DFT results

crystal; space group; case; method; remark; Eem^vert (e⁻ capture, initial q = -1) [eV]
monoclinic hafnium dioxide; P2₁/c, monoclinic; complex formed by a substitutional Lu impurity at the Hf site and a substitutional In impurity at the Hf site, net spin 1 μB at charge -1 and 0 μB at charge -2, in a metastable form at charge -1; r2SCAN; "one charge is never the lowest (negative U); the pair isn't bound at some charges; depends on the cell's size; such energies were too low in their lab check"; 3.99